Simulation summary

HSE06+BSE predicts that rhombohedral PbGeS2O8 [R-3m] has a refractive index at 589 nm including excitonic effects of 2.119.

HSE06+BSE gives Sr2B2SiO7 [P-421m] a refractive index at 589 nm including excitonic effects of 1.790.